DFT results

Cs₂CdF₄ (space group No. 139), (001)-oriented surface, 14.9 Å slab by PW91 (remark: doubtful: it includes the strain energy of another functional's geometry) -> surface energy 0.11 J/m²
Ti₆CN₅ (space group No. 12), (100)-oriented surface, 4.5 Å slab by PBE -> surface energy 2.74 J/m²